Calculated properties

| Compound | Symmetry | System | Theory | Result |
|---|---|---|---|---|
| NiCo₃Si₈ | Pm3̄m, cubic | - | r2SCAN | DOS within ~0.4 eV of E_F 0.277 states/eV per atom |
| InAg₃Ca₂ | Cm, monoclinic | - | LDA | DOS within ~0.4 eV of E_F 0.533 states/eV per atom |
| Ta10CoIr | C2/m | - | r2SCAN | DOS within ~0.4 eV of E_F 0.694 states/eV per atom; near-E_F spin polarization 4.37 %; highest zone-center phonon frequency of the computed cell 198.5 cm-1; maximum site-projected spin moment 1.452 μB; energy of mixing ΔE_mix (reference states: Ta₅Ir and Ta₅Co, both in space group Cmmm) 3.012 meV atom⁻¹ |
| Ir₂Nb₂La | Fmmm, orthorhombic | - | OFR2 | DOS within ~0.4 eV of E_F 0.658 states/eV per atom |
| Ru₅CoWTa | Immm, orthorhombic | - | HSE06 | DOS within ~0.4 eV of E_F 0.723 states/eV per atom; Voigt–Reuss–Hill shear modulus 163.5 GPa; Young's modulus E in the Hill approximation 420.1 GPa; highest zone-center phonon frequency of the computed cell 265.9 cm-1; energy of mixing ΔE_mix (reference states: Ta₂CoRu₅ and W₂CoRu₅, both in space group I4/mmm) -3.378 meV atom⁻¹; Poisson's ratio from the Hill-averaged bulk and shear moduli 0.285 |
| ZrSc2Pt3Pd3In3 | Imm2 | +1% biaxial strain in the (100) plane | r2SCAN | DOS within ~0.4 eV of E_F 0.490 states/eV per atom; strain energy per atom 2.393 meV atom⁻¹; average in-plane stress (σ_xx + σ_yy)/2 (tensile > 0) 2.110 GPa |
| Ge3As4 | I-43d | on the lattice of Zr3As4 | SG4 | DOS within ~0.4 eV of E_F 0.491 states/eV per atom |
| Zr2Si | I4/mcm | - | TM | DOS within ~0.4 eV of E_F 0.568 states/eV per atom |
| Pb₈Si₇C | R3m, rhombohedral | - | r2SCAN | DOS within ~0.4 eV of E_F 0.183 states/eV per atom |
| CrAu5 | Cmmm | -2.25% biaxial strain in the (001) plane, other dimensions held | HSE06 | DOS within ~0.4 eV of E_F 0.210 states/eV per atom; maximum site-projected spin moment 4.074 μB |
| AlIn₄N₃Sb₂ | Cm, monoclinic | - | LDA | DOS within ~0.4 eV of E_F 0.218 states/eV per atom |
| Cu3SbSe4 | I-42m | - | vdW-DF2 | DOS within ~0.4 eV of E_F 0.601 states/eV per atom |
| HfSc3Co2 | Fmm2 | - | r2SCAN | DOS within ~0.4 eV of E_F 1.041 states/eV per atom; highest zone-center phonon frequency of the computed cell 248.5 cm-1; energy of mixing ΔE_mix (reference states: Sc₂Co and Hf₂Co, both in space group I4/mcm) 20.28 meV atom⁻¹ |
| Pd₃NiPt₄Si₄ | I4̄2m, tetragonal | - | HSE06 | DOS within ~0.4 eV of E_F 0.097 states/eV per atom |
| GaTi₃C | Pm3̄m, cubic | - | PBEsol | DOS within ~0.4 eV of E_F 0.648 states/eV per atom; Voigt–Reuss–Hill shear modulus 106.2 GPa; Young's modulus E in the Hill approximation 262.6 GPa; elastic modulus C11 358.2 GPa; elastic modulus C12 70.55 GPa; elastic modulus C44 86.48 GPa |
| Pd₃W | Fmmm, orthorhombic | - | WC | DOS within ~0.4 eV of E_F 0.656 states/eV per atom |